Simulation summary

reaction CoCp(CO)2* → Co(cyclo[CCHCHCHCH])(CO)2* + H* on Co/Si-terminated CoSi(100) precovered with 20.5 Co per nm², lateral cell area: 1.56 nm² / optB88-vdW//rev-vdW-DF2 (remark: the same calculation in rev-vdW-DF2 missed its lab check on clean surfaces' barriers; a pose with a barely broken bond is lower; an adsorbate's ring lies on the surface, and has nearly left its metal; an adsorbed state may be short-lived; it may split as it lands) / E$_{TS}$ − E$_{IS}$, with the adsorbed reactant as initial state: 0.63 eV
SiH3(NMe2) adsorbed on bare tetragonal SrTiO3(001), SrO-ended, undissociated, 0.83 molecules/nm² / HSE06-D3//r2SCAN+rVV10 (remark: not checked against measurements; the real surface's reconstruction is left out) / E$_{ads}$ (negative for stable adsorption): -2.42 eV
supported Zn_2 cluster on bare ZrN(100), lowest-energy isomer identified, without surface reaction / r2SCAN+rVV10 (remark: this method missed its lab check) / cluster binding energy per atom vs. separated adatoms on the surface (positive = bound): 0.14 eV / reaction energy for cluster(N) → cluster(N−1) + isolated adatom, all adsorbed: 0.28 eV / per-atom energy with the bulk metal as zero: 0.61 eV / binding energy per atom relative to free atoms (positive = bound): 1.07 eV
w-aluminum nitride, calcium–titanium complex (Ca$_{Al}$–Ti$_{Al}$), charge +1, spin 1/2, about C1 symmetry, nucleus: N with 4 Al at 1.85 to 1.90 Å, 2.77 Å from the atom with the most spin / DFT-HSE06 / ¹⁴N isotropic hyperfine coupling constant: 4.23 MHz / ¹⁴N dipolar HFCC A$_{dip}$ (A∥ = A$_{iso}$ + 2A_dip): 3.68 MHz / e²Qq/h (¹⁴N): -0.09 MHz / Voronoi spin population of the atom: 0.064 electrons / atomic s spin population ρ$_s$ (PAW sphere): 0.002 electrons / site-projected net spin of p character (PAW sphere): 0.048 electrons
IrSi (space group Pnma), interstitial Co / PBEsol on r2SCAN geometries (remark: not checked against measurements) / heat of solution of Co from bulk cobalt: 0.78 eV
wurtzite gallium nitride (space group P6$_3$mc, no. 186), nitrogen–nitrogen complex (N$_{i}$–N$_{i}$), charge 0, C1 symmetry, local vibrational mode: the 4th highest of 7 found about its light atoms, in a phonon gap / DFT-r2SCAN / squared amplitude of the normalized mass-weighted eigenvector on a N atom close to the defect: 0.49 / mode kinetic energy fraction on the second of the defect's two N atoms: 0.20 / proportion of the vibrational mode's kinetic energy carried by one atom of the defect's nitrogen pair: 0.12 / fractional contribution to the mode kinetic energy from a Ga neighbour 1.95 Å away from the N of the defect: 0.03
W2C (space group P-31m), dissolved Na, rich limits set by the pure elements or spontaneous vacancies, ignoring other compounds / RPBE on r2SCAN geometries (remark: not checked against measurements) / equilibrium interstitial diffusion activation energy Q in the W-rich limit, measured from its lowest-energy site: 6.06 eV / equilibrium interstitial diffusion activation energy Q in the C-rich limit, measured from its lowest-energy site: 6.12 eV
uncovered Mo(110) substrate, one impact of a neutral 25 eV Cl atom, normally incident on a substrate at 0 K, aimed 0.1 Å off the outermost molybdenum atom, along a line 0.10 Å from top-layer molybdenum and 1.47 Å from molybdenum 2.1 Å beneath the top, when the projectile experiences its largest force / PBEsol on r2SCAN geometries (remark: not checked against measurements; one trajectory, not a mean) / potential energy with respect to the substrate at rest and the projectile at infinite separation: 17.59 eV
cation-codoped polar orthorhombic ZrO$_2$ containing Ca (3.12% of cation sites) and W (3.12% of cation sites), unstressed, one Zr$_{30}$CaWO$_{64}$ SQS, uniform polarization inversion, SA-type oxygen displacement across the cation planes, Pbcm structure on the path / DFT (LDA) (remark: the same calculation in r2SCAN+rVV10 missed its lab check; real films switch at far lower fields) / intrinsic coercive field from the maximum slope of the switching path, forward: 15.0 MV/cm / intrinsic coercive field for backward switching, from the steepest slope of the energy path: 16.0 MV/cm
amorphous Ga-Zn-O with Ga:Zn = 1:1, O atom (bonded to 1 Ga and 2 Zn at 1.79 to 1.89 Å), non-defective cell, melt-quench realization 8 / r2SCAN with semicore states (remark: such values missed their lab check; a learned potential made the glass) / ¹⁷O C_Q: 4.41 MHz
TiN(100) with each replaced N exchanged for 3 F, 1.4 per nm², starting from the bare surface, recoil ejection of TiF from the surface, outward-normal kick to TiF (4× Ti-N, 1× Ti-F surface bonds, Ti at −1.79 Å relative to the highest atom), 0.71 nm² cell area, 0 K, one trajectory, 8.397 eV recoil / r2SCAN molecular dynamics / max atomic displacement (slab atoms, at the time of TiF escape): 0.21 Å
cubic SrTiO3 (Pm-3m) with Ge on 3.7% of the Ti sites (6.2×10²⁰ cm⁻³), periodic array of neutral dopants, at the undoped r2SCAN lattice, no spin-orbit coupling / DFT-r2SCAN (remark: not checked against measurements) / ΔE$_V$ on doping (host-core aligned): 0.008 eV / Bloch character retained by the valence band edge: 100 % / VBM weight on Ge: 0.0 % / E$_C$(doped) − E$_C$(undoped) with the host cores aligned: 0.023 eV / unfolded weight at the conduction band edge E$_c$: 88 % / Ge contribution to the conduction band minimum: 0.0 %
decomposition of surface-bound PtI$_2$ to surface-bound PtI and iodine adatom on Pt(111) / r2SCAN+rVV10//rev-vdW-DF2 (remark: the same calculation in rev-vdW-DF2 missed its lab check) / E$_{TS}$ − E$_{IS}$, with the adsorbed reactant as initial state: 0.25 eV
a-InGaZnO$_4$ surface at a coverage of 6.9 OH/nm², band of the Si-O stretch of O bonded to Ga and Si (mixed with the Ga-O stretch of O bonded to Ga and Si; 2 modes per cell) at the reacting site after the step O-H* + O-SiMe2(NMe2)* → (O)2SiMe2* + HNMe2 (earlier: SiMe2(NMe2)2 binds at O-H and loses NMe2 as HNMe2), A$_{cell}$ = 1.2 nm² / rev-vdW-DF2 (remark: one small patch, and a learned potential made the glass; the product may have lower forms) / average length of the stretching bonds: 1.654 Å
β-Si$_3$N$_4$(0001) covered with NH$_2$ (6.0 nm⁻²) and NH (6.0 nm⁻²), band of the antisymmetric N-H stretch of weakly hydrogen-bonded NH2 bonded to Hf and Si (the higher in wavenumber of 2 such; one mode per cell) at the reacting site after the step N-HfCl2(NH2)* + NH3 → N-HfCl(NH2)2* + HCl (earlier: HfCl4 binds at N-H and loses Cl as HCl, then NH3 replaces the grafted group's Cl with NH2, releasing HCl), A$_{cell}$ = 1.5 nm² / DFT-PBEsol (remark: the product may have lower forms) / average length of the stretching bonds: 1.022 Å
amorphous In-Ga-Zn-O (In:Ga:Zn = 3:2:1), O atom (neighbours Ga at 1.87 Å (which has 4 O), In at 2.18 Å (6 O), In at 2.28 Å (6 O), In at 2.31 Å (6 O)), non-defective cell, melt-quench realization 5 / r2SCAN ΔSCF (remark: not checked against measurements; a learned potential made the glass) / O 1s chemical shift in binding energy, referenced to the average of all O sites in the defect-free film: 0.06 eV